Compound, Symmetry, Theory, Result
Sr4Ca3MnO8, R-3m, r2SCAN+U, average phonon frequency of the Sr atoms 155 cm-1; average phonon frequency of the Ca atoms 228 cm-1; average phonon frequency of the Mn atoms 113 cm-1; average phonon frequency of the O atoms 320 cm-1
Pd1 Pt1 S2, Pmna, r²SCAN, average phonon frequency of the Pd atoms 156 cm-1; average phonon frequency of the Pt atoms 123 cm-1; average phonon frequency of the S atoms 345 cm-1
Cr2 F12 Mg1, P-1, r2SCAN+U+rVV10, average phonon frequency of the Mg atoms 327 cm-1; average phonon frequency of the Cr atoms 400 cm-1; average phonon frequency of the F atoms 329 cm-1
As1 K1 P2 Zn4, R-3m, r²SCAN, average phonon frequency of the K atoms 121 cm-1; average phonon frequency of the Zn atoms 126 cm-1; average phonon frequency of the As atoms 133 cm-1; average phonon frequency of the P atoms 272 cm-1
ordered In0.25Ga0.75N, Cm, r²SCAN, average phonon frequency of the In atoms 176 cm-1; average phonon frequency of the Ga atoms 231 cm-1; average phonon frequency of the N atoms 570 cm-1
F5 Ta1, C2/m, r2SCAN+rVV10, average phonon frequency of the Ta atoms 177 cm-1; average phonon frequency of the F atoms 330 cm-1
Na1 Nd1 O8 S2, P-1, r²SCAN, average phonon frequency of the Na atoms 144 cm-1; average phonon frequency of the Nd atoms 140 cm-1; average phonon frequency of the S atoms 690 cm-1; average phonon frequency of the O atoms 510 cm-1
O8 Pd4 Sr1, R-3m, r²SCAN, phonon band center 357 cm-1; Debye temperature from the mean lattice vibrational frequency 685 K; width of the widest forbidden frequency range between phonon bands 0 cm-1; zero-point vibrational energy (ZPVE) 66.4 meV/atom; cv at 298 K 0.386 J g⁻¹ K⁻¹
P1 S4 Sm1, I4_1/acd, r²SCAN, average phonon frequency of the Sm atoms 99 cm-1; average phonon frequency of the P atoms 419 cm-1; average phonon frequency of the S atoms 246 cm-1
BeO, F-43m, r²SCAN, average phonon frequency of the Be atoms 696 cm-1; average phonon frequency of the O atoms 572 cm-1
Cl6 Cs2 Se1, Fm-3m, r2SCAN+rVV10, average phonon frequency of the Cs atoms 58 cm-1; average phonon frequency of the Se atoms 186 cm-1; average phonon frequency of the Cl atoms 151 cm-1
Li3 Sc3 Se8 Zr1, R-3m, r²SCAN, average phonon frequency of the Li atoms 194 cm-1; average phonon frequency of the Sc atoms 196 cm-1; average phonon frequency of the Zr atoms 144 cm-1; average phonon frequency of the Se atoms 139 cm-1
Ba1 O6 Ta2, Pbam, r²SCAN, average phonon frequency of the Ba atoms 94 cm-1; average phonon frequency of the Ta atoms 182 cm-1; average phonon frequency of the O atoms 438 cm-1
Pd3 S2, R32, r²SCAN, average phonon frequency of the Pd atoms 132 cm-1; average phonon frequency of the S atoms 245 cm-1
I10 Os1 Tb6, P-1, r2SCAN+rVV10, phonon band center 89 cm-1; Debye temperature from the mean lattice vibrational frequency 172 K; width of the widest forbidden frequency range between phonon bands 8 cm-1; zero-point vibrational energy (ZPVE) 16.6 meV/atom; cv at 298 K 0.173 J g⁻¹ K⁻¹
Cu2 Nd2 O5, Pbam, r²SCAN, average phonon frequency of the Nd atoms 130 cm-1; average phonon frequency of the Cu atoms 230 cm-1; average phonon frequency of the O atoms 377 cm-1